PBE0-D3(BJ)//ωB97X-D3(BJ) run on the gas-phase protolysis InH2F + H2 → InH3 + HF (remark: the same calculation in ωB97M-V missed its lab check on activation energies) finished: activation enthalpy at 298 K relative to the separated reactants on the singlet surface = 66.1 kJ mol⁻¹
HSE06 on r2SCAN geometries run on amorphous In-Ga-Zn oxide (In:Ga:Zn = 1:4:1), Ga atom (bonded to 4 O; 3.21 Å from the defect) at an O vacancy holding two H (charge +2; as one H on metal and a hydroxyl; the missing O was bonded to 1 In, 1 Ga and 1 Zn; nearest metals Ga at 2.0 Å, In at 2.2 Å, Zn at 2.2 Å, Ga at 3.2 Å and Ga at 3.8 Å) (remark: such values missed their lab check; a learned potential made the glass) finished: nuclear quadrupole coupling constant C_Q of ⁷¹Ga = 19.8 MHz
HSE06 run on interstitial oxygen near the interface between amorphous HfO2 and the underlying amorphous InGaZnO4, 0.8 Å into the amorphous InGaZnO4 from interface 2, bonded to 1 Hf + 1 In + 1 O at charge +1, bonded to 1 Ga + 2 Hf at charge -2 (remark: one site in one model; one charge is only metastable; the glass itself may hold the carrier; includes a wider rearrangement of the stack; not converged with the cell's size; this method missed its lab check) finished: trap energy E_T − E_V for the 0/-2 transition, with respect to the a-InGaZnO4 valence band = 2.65 eV, E_CBM(a-InGaZnO4) − ε(0/-2) = -0.03 eV, trap energy E_T − E_V for the 0/-2 transition, with respect to the a-HfO2 valence band = 2.12 eV, E_CBM(a-HfO2) − ε(0/-2) = 3.44 eV
RPBE//r2SCAN+rVV10 run on H-covered AlN(0001), reaction H* + H* → H2(g) (recombinative desorption) at two neighbouring top atoms (Al-H and Al-H), 3/4 of top-layer atoms capped by H, 1.00 nm² supercell (remark: not checked against measurements) finished: energy of reaction including desorption of the gaseous product = 2.21 eV, reaction energy with the products still adsorbed = 2.13 eV, desorption energy E_des of the gaseous product = 0.07 eV
r2SCAN run on C vacancy near the interface of SiO2 on the (1-100) face of 4H-SiC, interface 1, 2.0 Å deep in SiC (4H polytype), site with Si coordination number 4 (remark: one site in one model; the defect moves or rebonds away from this site; includes a wider rearrangement of the stack; the same calculation in HSE06 missed its lab check) finished: ε(+2/+1) − E_VBM, 4H-SiC = 1.07 eV
DD-PBE0 on HSE06 geometries run on 4H-SiC (P63mc), S on C's site next to S on C's site, 4H polytype, charge +1, spin 1/2, on the hexagonal site of C and the quasi-cubic site of C, about Cs symmetry, nucleus: S with 4 Si at 2.17 to 2.55 Å, part of the defect, 3.36 Å from the atom with the most spin (remark: the isotropic part lacks core polarization) finished: isotropic ³³S hyperfine constant = 4.65 MHz, anisotropic ³³S hyperfine parameter b (A∥ = a + 2b) = 0.10 MHz
PBE0-D3(BJ)/SMD//B3LYP-D4 run on aqueous Si–Si bond cleavage in Si(SiH3)3-SiH3 (a cluster model of silicon) by H2O with the assistance of NH3, associative attack at 1 molar etchant, with 3 more water molecules included explicitly (remark: this method missed its lab check; the change with temperature is unreliable) finished: log10 of the pseudo-first-order Eyring rate constant per bond in s⁻¹ at 80 °C and 1 mol/L etchant = -4.4
r2SCAN run on InGaZnO4 (P2/m), vacancy–Zn complex (v_Ga–Zn_Ga), cation-ordered cell, M = 1 μB at charge -1, M = 0 μB at charge -2 (remark: one charge is never the lowest (negative U); the spin is unsure; the pair isn't bound at some charges; one vibration describes it poorly; such barriers missed their lab check, and real ones can be far lower) finished: classical barrier for electron capture at charge state -1 (configuration-coordinate diagram) = 0.14 eV
LAK on r2SCAN geometries run on a-InGaZnO (In:Ga:Zn = 5:1:3), O atom (bonded to 2 In, 1 Ga and 1 Zn; 2.94 Å from the defect) at interstitial H (charge -1; as a hydroxyl; nearest metals Zn at 2.5 Å, Zn at 2.8 Å, In at 2.8 Å, In at 2.8 Å and Zn at 2.8 Å) (remark: such values missed their lab check; a learned potential made the glass; it may ionize in a larger cell; metals trap two of the electrons, and in HSE06 such forms are almost never as stable as charge +1; includes a lasting rearrangement of the glass) finished: ¹⁷O quadrupole coupling constant (C_Q) = -2.06 MHz
r2SCAN ΔSCF run on HfZrO4 (Pc), Al on Hf's site next to Ga on Hf's site, polar orthorhombic phase, Hf and Zr in alternate (001) planes, charge -2, atom: O with 1 Al at 1.86 Å and 2 Zr at 2.01 to 2.16 Å, 1.9 Å from the defect (remark: such values missed their lab check) finished: O 1s BE shift referenced to the same crystallographic site in the pristine host = -1.04 eV, O 1s binding energy minus its site-averaged value in the defect-free lattice = -0.82 eV, initial-state contribution to the O 1s core-level shift relative to the same site in the perfect crystal = -1.13 eV, final-state contribution to the O 1s core-level shift relative to the same site in the perfect crystal = 0.09 eV
r2SCAN+rVV10 run on silicon (amorphous, hydrogenated, 10 at.% H, cell formula H12Si108), reaction Si-H + H2S → Si-SH + H2 of one molecule with one Si-H bond, at a representative 1.5 Å bond whose attacked Si binds 1 H and 3 Si and whose leaving H binds 1 Si (remark: a learned potential made the glass; some cells of the glass have a lower form) finished: zero-point energy correction to the transition-state energy relative to the free gas and the empty glass = -0.01 eV, reaction zero-point correction ΔZPE (vs. free gas and empty glass, by-product outgassed) = -0.07 eV
PBEsol (partly with r2SCAN force constants) + T-matrix run on zinc-blende BP (F-43m), Hf substitutional on B, net charge +1, off-centre Hf in the optimised geometry (remark: not checked against measurements; from a small supercell, whose images affect the defect strongly) finished: lowest frequency of resonant phonon scattering, identified from phase shifts, sharp or broad = 2.8 THz
RPBE on r2SCAN geometries run on NbB2 (P6/mmm), W migration by the interstitial mechanism (remark: not checked against measurements; a lower path may be missing) finished: barrier to migration parallel to the (001) plane = 1.99 eV, migration barrier in all three dimensions = 2.70 eV, dissolution energy of W at the rate-limiting saddle point (reference: bulk tungsten) = 12.06 eV, activation energy for migration as a true interstitial, with no stop on a host atom's site = 1.47 eV
PBEsol ΔSCF on r2SCAN+rVV10 geometries run on surface-hydroxylated m-HfO2(001) (7.6 OH_br/nm²), surface O atom (bonded to 2 Hf, and to Hf of the adsorbate; accepting an H bond from O; 0.2 Å below the adsorbate-free surface's top heavy atom) beside intact adsorbed Hf(NMe2)4, adsorption density 0.95 nm⁻² (remark: its lab check passed, but had no case like this; at best metastable, as a reacted form is lower) finished: O 1s binding energy (referenced to the vacuum level of the adsorbate-free surface, calibrated to one measured line) = 535.39 eV, ΔBE(O 1s) vs. the substrate peak = -0.01 eV
r2SCAN on r2SCAN+rVV10 geometries run on α-cristobalite SiO2(101) surface with 2.4 OSi(CH3)3 and 2.4 OH groups per nm², surface Si atom (bonded to O and 2 C, and to O of the adsorbate; 1.4 Å below the adsorbate-free surface's top heavy atom) beside reacted HCHO (turned into C2H5O (with CH3 from the slab, on Si)), adsorption density 0.61 nm⁻² (remark: one of several forms of this termination; other products may be lower) finished: net Bader charge of the silicon atom in the ground state = 3.00 e, Bader charge on Si in the core-hole state, including the charge of the hole = 2.59 e
r2SCAN run on In-Zn-O in the amorphous phase (In:Zn at. ratio 2:1), O atom (bonded to 3 In and 1 Zn; 3.99 Å from the defect) at interstitial H (charge -1; as H on metal; nearest metals In at 1.9 Å, In at 1.9 Å, In at 2.5 Å, In at 3.1 Å and In at 3.4 Å) (remark: not checked against measurements; a learned potential made the glass; the structure isn't a minimum in HSE06; usually not the lowest form at this charge; includes a lasting rearrangement of the glass; without the cell's charged background, about 0.2 eV higher per unit of positive charge; with the core hole its sign may differ) finished: initial-state contribution to the O 1s binding energy shift from the average over O atoms in the defect-free film = 0.09 eV, initial-state ΔBE(O 1s) vs. the same atom without the defect = 0.00 eV
harmonic transition-state theory on RPBE//rev-vdW-DF2 run on fragmentation of surface-bound Mo(HBr)(NH2)Br into surface-bound Mo(NH2)Br and HBr on the (001) face of beta-Mo2N terminated by molybdenum and nitrogen finished: log10 k_f(200 °C) in s⁻¹ = 11.3, log10 k_f(300 °C) in s⁻¹ = 11.5, log10 k_f(400 °C) in s⁻¹ = 11.7
HSE06-D3(BJ)//r2SCAN+rVV10 run on amorphous Si3N4 with 4.3 NH2 and 4.3 NH per nm², etch step (*N)2(*NH)Si(NH2) + HCl(g) → (*N)2(*NH)SiCl + NH3(g) (HCl replacing NH2), at the Si that starts bonded to N at 1.71, N at 1.71, N at 1.81 and N at 1.85 Å, whose 1.71 Å bond breaks, 1.16 nm² cell (remark: not checked against measurements; its edge-sharing tetrahedra may be unusually reactive; one patch of a glass that a learned potential made; one site of one small amorphous model; the surface is metastable, as it has a lower form) finished: relative energy of the separated products (separated reactants = 0) = -0.33 eV, final-state energy relative to the separated reactants (products still adsorbed) = -0.88 eV, desorption energy of the gas-phase product = 0.55 eV
r2SCAN+rVV10//rev-vdW-DF2 run on CF2O* dissociation to CFO* + F* at the (111) surface of platinum (remark: not checked against measurements) finished: ΔE_rxn (species adsorbed separately) = -0.17 eV
LAK on r2SCAN geometries run on amorphous In-Ga-Zn oxide (In:Ga:Zn = 1:3:6), Zn atom (bonded to 4 O and 1 H; to 5 O without the defect; 1.87 Å from the defect) at an O vacancy holding one H (charge -1; as H on metal; the missing O was bonded to 2 Ga and 2 Zn; nearest metals Zn at 1.8 Å, Zn at 2.2 Å, Ga at 2.7 Å, Ga at 3.1 Å and Ga at 3.4 Å) (remark: such values missed their lab check; a learned potential made the glass; it may ionize in a larger cell; metals trap two of the electrons, and in HSE06 such forms are almost never as stable as charge +1; the sign means little, as η is near 1) finished: ⁶⁷Zn quadrupolar coupling constant C_Q = -14.6 MHz
r2SCAN+rVV10//rev-vdW-DF2 run on the reaction CH2CH* → C2H2* + H* on Al/Rh-terminated RhAl(110) precovered with 15.8 Al per nm², 1.01 nm² cell (remark: the same calculation in rev-vdW-DF2 missed its lab check on clean surfaces' barriers) finished: change in transition-state energy from the clean surface, with both energies relative to the gas = 0.53 eV
r2SCAN run on monoclinic ZrO2, F–Si complex (F_i–Si_Zr), charge -1, C1 symmetry, local vibrational mode: the 4th highest of 4 (remark: its lab check passed, but had no case like this) finished: Δω_harm (²⁸Si→³⁰Si at defect Si) = -4.4 cm-1, harmonic wavenumber shift Δν for ¹⁸O-for-¹⁶O substitution at one oxygen atom 1.62 Å from the defect's silicon = -32.1 cm-1
optB88-vdW//rev-vdW-DF2 run on surface reaction SiH4* + F* → SiH3* + HF* on an Si/Ti-terminated C54-TiSi2(131) slab in the a < b < c axis setting (remark: not checked against measurements) finished: ΔE_rxn (species adsorbed separately) = 0.99 eV
optB88-vdW on rev-vdW-DF2 geometries run on clean nickel (111) surface, ordered monolayer of the thiol C10H5F17S (R-SH → RS* + ½ H2, R = 1H,1H,2H,2H-perfluorodecyl) (remark: this kind of calculation missed its lab check) finished: grafting density giving the lowest per-molecule energy (of 2.4, 2.75 and 3.21) = 3.21 molecules/nm²
r2SCAN+rVV10 run on hydroxyl-covered (0001) face of alpha-Al2O3 with 15.3 bridged OH groups/nm², band of the skeletal bend at C bonded to O and Ru (mixed with the skeletal bend at Ru bonded to six C and O; the higher in wavenumber of 2 such; one mode per cell) at the reacting site after the step Ru(chd)(CO)3 → Ru(chd)(CO)2* + CO (chd = 1,3-cyclohexadiene), computational cell 1.4 nm² in area (remark: such values missed their lab check in r2SCAN+rVV10; the product may have lower forms; less sure, as it couples to atoms that were held) finished: harmonic frequency = 568 cm-1
HSE06 run on interstitial O near the interface of Hf0.5Zr0.5O2/SiO2 on Si(001), 0.3 Å into the amorphous Hf0.5Zr0.5O2 from interface 2, the first interface of SiO2 with Hf0.5Zr0.5O2, bonded to 1 Hf + 1 O + 1 Zr at charge 0, bonded to 1 Si + 1 Zr at charge -2 (remark: one site in one model) finished: net spin polarization N↑ − N↓ in charge state 0 = 0.00 μ_B, O–O bond length, the shortest bond of the O atom, in charge state 0 = 1.441 Å, IAO atomic charge of O for the defect in charge state 0 = -0.39 e
HSE06 ΔSCF on r2SCAN+rVV10 geometries run on hydroxylated wurtzite ZnO(0001) (5.6 bridging OH/nm²), O atom (in C4H13N2OSn; bonded to H and Sn, and to Zn of the surface; donating an H bond to O) of the adsorbed product of the step O-Sn(NMe2)3* + H2O → O-Sn(NMe2)2(OH)* + HNMe2 (earlier: Sn(NMe2)4 binds at O-H and loses NMe2 as HNMe2), adsorption density 0.92 nm⁻² (remark: not checked against measurements; the slab has an unscreened polarization field; the product may have lower forms) finished: O 1s core-level shift with respect to O bound to 2 H atoms in gaseous H2O = -5.78 eV
rev-vdW-DF2 run on reaction 1/2 [Cu(iPr-amd)]2(g) + 2 Al(CH3)3(g) → CuAl(s) + Al(iPr-amd)(CH3)2(g) + 4 CH3(g), iPr-amd: N,N'-diisopropylacetamidinate (remark: this method missed its lab check, putting depositions too far uphill) finished: ΔE_rxn (electronic) = 4.67 eV, ΔG_rxn (200 °C, each gas at 1 bar) = 2.80 eV, ΔG_rxn (300 °C, each gas at 1 bar) = 2.47 eV, ΔG_rxn (400 °C, each gas at 1 bar) = 2.15 eV
rev-vdW-DF2 run on Mg_Si in CoSi2(110) (Co/Si-terminated, site depth 3.8 Å) finished: Mg height above the topmost atoms of the clean surface = -3.72 Å, shift of Mg from its lattice site = 0.07 Å, nearest-neighbor Mg–Co distance = 2.44 Å, nearest-neighbor Mg–Si distance = 2.69 Å, Bader charge on Mg = 1.49 e, maximal displacement magnitude among host atoms = 0.22 Å
HSE06 run on rutile GeO2 (P42/mnm), Zn on Ge's site, net spin 2 μB at charge 0 and 1 μB at charge -1, in a metastable form at charge 0 (remark: a real capture probably passes through an excited state; from an extrapolated curve; such barriers missed their lab check, and real ones can be far lower) finished: classical barrier for electron capture at charge state 0 (configuration-coordinate diagram) = 2.40 eV, Marcus activation energy for electron capture by the defect in charge state 0 = 1.86 eV, classical barrier to hole trapping by the defect in charge state -1, from configuration-coordinate curves = 0.09 eV, hole capture barrier from Marcus theory (initial charge state -1) = 0.08 eV
ωB97M-V/SMD//B3LYP-D4 run on the first intermediate in the aqueous cleavage of the Ge-O bond of Ge(OH)3-OSiH3 (a cluster model of SiGe's oxide) by acid hydrolysis with H3O⁺, 6 further explicit waters, etchant at 1 mol/L, associative path; at this point: adduct finished: WBI of the Ge–O bond to the leaving group = 0.62, net atomic charge of the germanium centre from intrinsic atomic orbitals = 1.74 e, net atomic charge of the leaving O from IAO population analysis = -0.98 e
r2SCAN run on Ti (P63/mmc), interstitial He, most stable site, He next to 3 Ti finished: smallest ħω of the three localized He modes in a rigid host lattice = 46 meV, energy quantum of the second-highest of the three localised helium vibrations with the host held fixed = 86 meV, highest vibrational mode energy ħω of He (host atoms fixed) = 86 meV